Calculated properties

compound; space group; case; theory; substitution energy E_sub [eV]
Ag6ZnSi; Pmm2; In substituting for Zn, 1 in 4; DFT (PBE); 0.2